crystal & space group & case & theory & remark & result \\
\hline
the hcp Ru(0001) / 7 N atoms per nm² / hcp Ru(0001) junction & - & listed from the bottom up, close-packed rows parallel & RPBE & the same calculation in r2SCAN missed its lab check; an idealized interface & work of separation (at the weakest cut) 2.30 J/m² \\
gaseous ScCl & - & name: scandium monochloride & B2GP-PLYP-D3(BJ)//ωB97X-D3(BJ) & not checked against measurements; a ground state's spin is unsure; not a one-electron transition, so may not be a spectrum's first strong band & vertical ionization energy 6.51 eV \\
the Σ35 (513)[11-2] symmetric tilt grain boundary in fcc Au & - & - & DFT-r2SCAN & this method missed its lab check & grain boundary energy 0.399 J/m²; excess volume per area 0.33 Å \\
vacuum-separated HfO$_2$ (010) slab containing 6 cation layers and constructed from the monoclinic structure (space group P21/c) & - & 1 NH$_3$(ads) per side per cell, cell area 26 Å² & r²SCAN+rVV10 & not checked against measurements & change from the bulk in the spacing between cation layers 1 and 2 (counted from the surface, mean of both faces) -0.1 %; change from the bulk in the spacing between cation layers 2 and 3 (counted from the surface, mean of both faces) 0.3 %; change from the bulk in the spacing between cation layers 3 and 4 (counted from the surface, mean of both faces) -0.2 % \\
CaPtIn & Pnma, no. 62 & r2SCAN-relaxed structure, b < a < c & PBEsol + Boltzmann transport with a constant mean free path & not checked against measurements & transverse orbital magnetoresistance Δρ/ρ (averaged over three axes, with field times mean free path at 100 T nm) 3.0 %; transverse orbital magnetoresistance Δρ/ρ (averaged over three axes, with field times mean free path at 1000 T nm) 59 %; longitudinal orbital magnetoresistance Δρ/ρ (averaged over three axes, with field times mean free path at 100 T nm) 1.5 %; longitudinal orbital magnetoresistance Δρ/ρ (averaged over three axes, with field times mean free path at 1000 T nm) 24 % \\
gas-phase ion-pair formation e⁻ + ZrCl4(SMe2) → ZrCl4⁻ + Me2S⁺ + e⁻ & - & - & B2GP-PLYP-D3(BJ)//ωB97X-D3(BJ) & not checked against measurements & thermochemical threshold energy at 0 K 7.87 eV \\
epitaxial Pt strained to the in-plane lattice of V(100) & - & - & rev-vdW-DF2 & the same calculation in r2SCAN+rVV10 missed its lab check on wetting; the program warned about an electronic state & binding energy per atom of the first monolayer against free atoms (positive if bound) 7.37 eV \\
gas-phase reaction HfBr4 + NH3 → HfBr3(NH2) + HBr & - & - & CCSD(T)//PBE0-D3(BJ) & not checked against measurements & reaction enthalpy at 298 K 73.9 kJ/mol \\
non-crystalline In–Ga–Zn oxide with [In]:[Ga]:[Zn] = 2:2:1 & - & O atom (bonded to 4 In; 2.64 Å from the defect) at interstitial H (charge +1; as a hydroxyl; nearest metals In at 2.3 Å, In at 2.6 Å, In at 2.7 Å, In at 2.7 Å and Ga at 3.0 Å) & DFT-r2SCAN & such values missed their lab check; a learned potential made the glass; includes a lasting rearrangement of the glass & quadrupole coupling C_Q of ¹⁷O -1.24 MHz; field-gradient asymmetry η 0.69 \\
Si (silicon) & - & Mn$_{Si}$ defect, neutral charge state, spin moment 3 μ$_B$, defect density 1×10²⁰ cm⁻³ & r²SCAN + T-matrix and Boltzmann transport & this method missed its lab check; leaves out scattering by the defect's spin or reorientation; rough, as its electronic state depends on the k-points; sensitive to a small gap between the defect's levels & mean phonon-defect scattering rate from the force-constant change alone (1 THz) 13 ns⁻¹; mean phonon-defect scattering rate from the force-constant change alone (1.5 THz) 430 ns⁻¹; mean phonon-defect scattering rate from the force-constant change alone (2 THz) 460 ns⁻¹; mean phonon-defect scattering rate from the force-constant change alone (3 THz) 120 ns⁻¹; mean phonon-defect scattering rate from the force-constant change alone (4 THz) 170 ns⁻¹; mean phonon-defect scattering rate from the force-constant change alone (6 THz) 130 ns⁻¹ \\
HfO$_2$ in the tetragonal P42/nmc structure with La replacing 6.25% of the cations, charge-balanced by vacancies on 1.56% of the O sites & - & epitaxially strained to the (111) plane of the polar phase at 0% biaxial strain, in its own lowest-energy orientation, single Hf$_{30}$La$_2$O$_{63}$ SQS & r²SCAN+rVV10 & the tetragonal cell is distorted, and is tetragonal only on average & effective coordination number of La 7.8; mean bond length of La 2.449 Å; effective coordination number of Hf 6.6; mean bond length of Hf 2.133 Å; effective coordination number of O 3.3; mean bond length of O 2.143 Å \\
wz-Al$_{0.83}$Sc$_{0.17}$N with a cation-site La concentration of 4.17% & - & zero external stress, random alloy modelled by one Al$_{38}$Sc$_8$La$_2$N$_{48}$ SQS, no domain walls & r²SCAN+rVV10 & not checked against measurements & piezoelectric constant e33 1.81 C/m²; piezoelectric constant e31 -0.65 C/m²; piezoelectric constant e15 -0.39 C/m²; piezoelectric constant e31,f of a clamped film -1.42 C/m² \\
NiSi (nickel monosilicide) & Pnma, no. 62 & N$_{i}$ defect, ground-state configuration, N adjacent to 2 Si and 3 Ni, N$_2$ gas as the N reservoir & r²SCAN+rVV10 on rescaled r²SCAN geometries & not checked against measurements & solution energy (without zero-point energy) 1.76 eV; solution energy (with zero-point energy from r2SCAN) 1.80 eV \\
clean (111) surface of copper & - & reaction [C8H17S]* + HfCl4 → Cl* + [C8H17S]HfCl3 at a full inhibitor layer of 1-octanethiol (bound by OctSH → C8H17S* + ½ H2; 6.1 per nm²), 10 Pa gas pressure, 1.48 nm² cell & transition-state theory on rev-vdW-DF2//r²SCAN+rVV10 & not checked against measurements; from a constrained structure, not a true saddle; the final products' energy is unknown; with estimated vibrations & log10 of the net rate per site in s⁻¹, ignoring competing reactions (150 °C) -44.0; log10 of the net rate per site in s⁻¹, ignoring competing reactions (250 °C) -35.6; log10 of the net rate per site in s⁻¹, ignoring competing reactions (350 °C) -29.9 \\
thermal ALD of CuAl2 on Al-terminated θ-CuAl2(001) from [Cu(Me-amd)]2, then AlH3(N(CH3)3) & - & doses: 10 Pa for 2 s then 100 Pa for 10 s, with 5 s purges, Me-amd: N,N'-dimethylacetamidinate & a mean-field microkinetic model on rev-vdW-DF2 (worse than guessing on published processes) & this model missed its lab check; growth from the precursor alone may be false; the precursor already loosens a ligand as it lands; the model has no sink for the precursor's carbon, so any that stays limits growth; saturation is unsure, as dense layers rebuild the surface; the cycles deposit an excess of the co-reactant's metal, off the film's composition, with solid C favoured; the co-reactant alone keeps depositing its own metal & net Al growth per cycle (200 °C) 130000 atoms/nm²; net Cu growth per cycle (200 °C) 0.72 atoms/nm² \\
H at an interstitial site in amorphous In-Zn oxide (In:Zn = 5:1 at. ratio) & - & q = +1, H attached to an O that binds In at 2.16 Å and 2.25 Å, with the second-nearest O 1.88 Å from H & DFT-r2SCAN & a learned potential made the glass; this method's wavenumbers just missed their lab check & harmonic O-H stretch wavenumber 3434 cm-1; O-H bond length 0.981 Å; Bader charge of H 0.58 e \\
GaF3(01-12) at its fivefold site & - & ligand transfer F* + BCl3 → Cl* + BFCl2, which hands Cl to a top Ga atom (originally bonded to 5 F), 2.01 nm² cell & r²SCAN+rVV10 & the ligand ends on another atom & zero-point correction to the reaction energy (from the separated reactants to the separated products) 0.02 eV \\
CuAu-I ordered InGaAs$_2$ & P$\bar{4}$m2, no. 115 & migration of the C interstitial, an ordered alloy, path: the lowest for long-range travel within one plane, charge +2 & DFT-r2SCAN & a rival form or path lies close; not checked against measurements & migration volume (positive if pressure raises the barrier) 3.7 Å³; slope of the migration barrier with tensile biaxial strain in the (001) plane 21 meV/%; slope of the migration barrier with tensile strain under uniaxial stress along [100] of the tetragonal cell (minimum over orientations) -35 meV/%; slope of the migration barrier with tensile strain under uniaxial stress along [100] of the tetragonal cell (maximum over orientations) 56 meV/% \\
NbPtSi & Pnma, no. 62 & r2SCAN-relaxed structure, b < a < c & LAK + Boltzmann transport with a constant mean free path & the same calculation in r2SCAN missed its lab check & apparent carrier density from the size of the mean Hall coefficient at 295 K 1.93 ×10²² cm⁻³; Hall mobility at 295 K per nm of mean free path 1.61 cm²/(V s) \\
H atom transfer from adsorbed AlH$_3$I to the Al-terminated Al$_3$Ta(110) surface, leaving AlH$_2$I* & - & - & r²SCAN+rVV10//rev-vdW-DF2 & this method puts whole depositions too far uphill & reaction energy (each species adsorbed separately) 0.15 eV \\
HfC (hafnium carbide) & Fm$\bar{3}$m, no. 225 & Cu$_{C}$ defect & RPBE on r²SCAN geometries & not checked against measurements & solution energy (against bulk Cu and diamond) 3.31 eV \\
AlH3(NMe3) adsorbed on bare C54-TiSi2(001) & - & adsorbed without dissociation, 0.64/nm² & rev-vdW-DF2 & not checked against measurements; the thin slab distorts; the surface is metastable, as it has a lower form & adsorption energy (negative if bound) -2.14 eV \\
gas-phase reaction Al(CH3)3 + SiH(OSiH3)3 → Al(Si(OSiH3)3)(CH3)2 + CH4 & - & second reactant: a molecular model of a hydride; surface modeled: silica & transition-state theory with Eckart tunneling on PW6B95-D3(BJ)//ωB97X-D3(BJ) & not checked against measurements & log10 of the rate constant in cm³ molecule⁻¹ s⁻¹ (100 °C, high-pressure limit) -33.0; log10 of the rate constant in cm³ molecule⁻¹ s⁻¹ (200 °C, high-pressure limit) -29.2; log10 of the rate constant in cm³ molecule⁻¹ s⁻¹ (300 °C, high-pressure limit) -26.7; log10 of the rate constant in cm³ molecule⁻¹ s⁻¹ (400 °C, high-pressure limit) -24.8 \\
gas-phase reaction Ag(MeCp) → Ag + MeCp & - & - & PBE0-D3(BJ) & - & shortest Ag-C distance to the leaving ligand in the reactant 2.156 Å; longest Ag-C distance to the leaving ligand in the reactant 3.507 Å; total Wiberg-Mayer bond order to the leaving ligand 0.90; relaxed force constant of the bond that breaks 125 N/m; Bader charge on the leaving ligand in the reactant -0.33 e; electronic dissociation energy to unrelaxed fragments 164 kJ/mol \\
one Pd atom on free-standing monolayer 1T-PtS2 with one S vacancy in the upper face & - & - & HSE06+rVV10 on r²SCAN+rVV10 geometries & not checked against measurements & barrier to pass through the sheet from where it lands (from above) 3.96 eV; barrier to pass through the sheet from where it lands (from below) 2.22 eV \\
pristine molybdenum (110) substrate & - & Si atom (in F3Si; bonded to 3 F, and to Mo of the surface) of reacted SiF4 (split into F3Si (on Mo) and F (on Mo)), at a coverage of 0.89/nm² & PBEsol ΔSCF on r²SCAN+rVV10 geometries & its lab check passed, but had no case like this; other products may be lower & core-level Si 2p3/2 binding energy (from the Fermi level, calibrated to one measured line) 101.72 eV \\
Al$_2$O$_3$ (aluminum oxide) & R$\bar{3}$c, no. 167 & corundum phase, relaxed shear deformation on the (01$\bar{1}$2) plane in the [0$\bar{1}$11] direction & DFT-r2SCAN & - & strain energy (at 18.4% shear strain) 167.9 meV/atom; strain energy (at 18.8% shear strain) 175.1 meV/atom; strain energy (at 19.2% shear strain) 180.4 meV/atom; strain energy (at 21% shear strain) 193.1 meV/atom \\
bilayer of WSSe (Se-W-S from the bottom) on MoSSe (Se-Mo-S from the bottom) in AbA CbC stacking & - & stacking sequence read from the bottom up, capital letters denote anions, lattice-matched by strain & rev-vdW-DF2 with spin-orbit coupling & not checked against measurements & valence band maximum relative to the vacuum above (at K) -5.787 eV; share of the valence band maximum on layer 1 from the bottom 1 %; share of the valence band maximum on layer 2 from the bottom 99 %; conduction band minimum relative to the vacuum above (at K) -5.192 eV; share of the conduction band minimum on layer 1 from the bottom 100 %; share of the conduction band minimum on layer 2 from the bottom 0.00 % \\
freestanding (112)-oriented tetragonal ZrO$_2$ (P42/nmc) thin film with a thickness of 8 cation layers & - & indexed with a = 3.6 Å, b = 3.6 Å, c = 5.2 Å, coverage of 1 NH$_3$ per 37 Å² on each surface & PBEsol on r²SCAN+rVV10 geometries & not checked against measurements; it may have no barrier to the lower form; sensitive to the arrangement of H; only metastable & magnitude of the difference between its faces' vacuum levels 0.14 eV \\
the gas-phase dissociative electron attachment e⁻ + Ta(SiH3)Cl4 → Ta(SiH3)Cl3 + Cl⁻ & - & - & B2GP-PLYP-D3(BJ)//ωB97X-D3(BJ) & not checked against measurements & thermochemical threshold energy at 0 K 0.46 eV \\
amorphous indium-gallium oxide (2:1 In:Ga) & - & O vacancy (charge +1; the missing O was bonded to 4 In; nearest metals In at 1.9 Å, In at 2.1 Å, In at 2.3 Å, In at 2.5 Å and Ga at 3.4 Å) & HSE06 on r²SCAN geometries & not checked against measurements; a learned potential made the glass; it may ionize in a larger cell; this form is never the stable one in HSE06 & standard deviation of the whole ESR pattern from In, Ga and H hyperfine splittings 194.6 mT; standard deviation of the whole ESR pattern from In, Ga and H hyperfine splittings (without the nucleus that adds most) 113.3 mT; participation ratio of the spin (as a share of a cell of about 180 atoms) 0.083 \\
Cl interstitial in amorphous In-Ga-Zn-O (In:Ga:Zn = 2:1:1) & - & charge -1, as a chloride ion, with Cl bonded to Zn at 2.53 Å, Ga at 2.58 Å, In at 2.68 Å & DFT-r2SCAN & a learned potential made the glass & highest harmonic wavenumber of the defect's atoms, with the host held 249 cm-1; Bader charge of that Cl -0.69 e \\